DFT results

Compound & Symmetry & Case & experiment & Method & Remark & Result \\
\hline
Nb-Co compound Nb$_2$Co & Fmmm & - & - & optB88-vdW & - & net magnetization 0.1 Bohr magnetons per atom \\
MgS & Pmmn & - & - & PBEsol & - & polycrystalline shear modulus in the Voigt-Reuss-Hill approximation 14.01 GPa; VRH Young's modulus 37.77 GPa; Hill-averaged Poisson ratio 0.348; aggregate compressional wave velocity V$_P$ 5.593 km/s; polycrystalline shear wave velocity 2.697 km/s \\
Ti-Cu-Pd compound Ti$_2$Cu$_5$Pd & I4/mmm & - & - & r²SCAN & - & net magnetization 0.4 Bohr magnetons per atom \\
Li$_2$TeSeO$_6$F$_2$ & Cm & - & - & r2SCAN+D3(BJ) & - & V/N 14 Å³/atom \\
HfSe3 & P21/m & +1.5% shear strain between [100] and [010] & unstrained HfSe3 (P21/m): highest zone-centre phonon 295 cm⁻¹ (298 K, Ag mode, Raman) & rVV10 & doubtful: the smearing may have much effect on the result; without LO-TO splitting & maximum zone-center phonon frequency (no LO-TO splitting) 259 1/cm \\
orthorhombic KAu2PSe4 & I222 & at 4.5 GPa & - & r2SCAN+D3(BJ) & - & calculated minimum direct band gap 0.482 eV \\
Cd-Cu compound Cd$_2$Cu & P4/mmm & - & - & HSE06 & - & density of states N(E) averaged over approximately E$_F$ ± 0.2 eV 0.199 states/eV per atom \\
Sc$_2$Ni$_2$Ge (scandium nickel germanide) & Immm & +3% biaxial strain in the (010) plane & - & LDA & - & density of states N(E) averaged over approximately E$_F$ ± 0.2 eV 0.686 states/eV per atom; E(ε) − E(0) 18.83 meV/atom; mean in-plane stress σ$_∥$ (positive = tensile) 6.633 GPa \\
ordered In$_{0.4}$Ga$_{0.4}$Al$_{0.2}$As & I$\bar{4}$m2 & +1.6% biaxial strain in the (001) plane, other dimensions held & - & r²SCAN & - & min. optical phonon freq. at Γ (imag. as negative) 50.34 1/cm \\
CaPtZn2 & P4/mmm & - & - & BLYP & - & bulk resistivity × MFP, c direction 10.91 10⁻¹⁶ Ω m² \\
Ca-La-Rh compound Ca$_2$La$_2$Rh & P4/mmm & - & - & mBEEF & - & density of states N(E) averaged over approximately E$_F$ ± 0.2 eV 0.919 states/eV per atom \\
B2 GaCo & Pm$\bar{3}$m & at 9 GPa & - & LDA & - & density of states N(E) averaged over approximately E$_F$ ± 0.2 eV 0.648 states/eV per atom; Fermi velocity averaged over the Fermi surface 2.836 10⁵ m/s \\
Zr$_3$Te$_5$Se & R3 & - & - & BEEF-vdW & - & V/N 32 Å³/atom \\
AlBN$_2$ & P3m1 & +1% biaxial strain in the (0001) plane & - & PBEsol & without LO-TO splitting & maximum zone-center phonon frequency (no LO-TO splitting) 1018 1/cm \\
Ti-Mo-Pd compound Ti$_2$MoPd & Fm$\bar{3}$m & - & - & HSE06 & - & calculated electronic band gap 0.0 eV \\
Ca$_3$InO (calcium indium oxide) & Pm$\bar{3}$m & at 2 GPa & - & LAK & - & calculated electronic band gap 0.0 eV \\